Mn4FeGe in C2/m, No. 12 | r2SCAN | density: 7.16 g/cm³ | energy above competing phases: 27 meV/atom | cohesive energy: 3.66 eV/atom | states at Fermi level: 0.37 per eV per atom
CsSrH3 in Pm-3m, No. 221 | HSE06 | calculated band gap: 3.9 eV